Simulation summary

1. cubic C (#227), substitutional Sc impurity (Sc_{C}), charge 0, spin 1/2, about Cs symmetry, nucleus: Sc with 12 C at 1.86 to 2.64 Å, part of the defect, 1.86 Å from the atom with the most spin: HSE (remark: transition-metal guests' couplings missed their lab check; the orbital term is left out, and may be large) weakest principal component of the scandium-45 hyperfine interaction -64.9 MHz, scandium-45 principal hyperfine parameter of second-largest magnitude -91.5 MHz, eigenvalue of the hyperfine matrix A(⁴⁵Sc) with the largest absolute value 120 MHz, core-polarisation contribution to A_iso(⁴⁵Sc) -24.8 MHz
2. clean InN(0001)-(2×2) surface with In adatoms, neutral Ge atom on In's site, slab model with a 1.30 nm² lateral cell: r²SCAN+rVV10 (remark: the polar slab has an unscreened field) mean length of the Ge atom's bonds to the host (in an adatom's place) 2.64 Å, mean length of the Ge atom's bonds to the host (in the top atomic layer (a site that bears an adatom)) 2.14 Å, mean germanium–host bond length at a threefold site in the top atomic layer 1.83 Å, average bond distance ⟨r⟩ to the surrounding host atoms for Ge in the third atomic plane 1.91 Å, fifth-layer mean Ge–host bond length 1.90 Å
3. monoclinic HfO2 (P21/c), Ba on Hf's site next to interstitial H, net spin 0 μB at charge +1 and 1 μB at charge 0: HSE (remark: one charge is never the lowest (negative U)) generalised configuration coordinate offset ΔQ between the +1 and 0 charge states 4.87 amu^½ Å, maximum atomic displacement between charge states +1 and 0 0.47 Å
4. additional N atom in a-TiN, single cell, most stable site, neighbours Ti 1.97, 2.01, 2.06, 2.18, 2.37 Å: r²SCAN (remark: a most stable site has a host atom moved to another place, and a lower one may have been missed; a learned potential made the glass) ω_min of the three N vibrational modes in the frozen-host approximation 304 cm⁻¹, vibrational wavenumber of N in the frozen host (intermediate of three modes) 421 cm⁻¹, N vib. freq. (highest of 3, fixed host) 646 cm⁻¹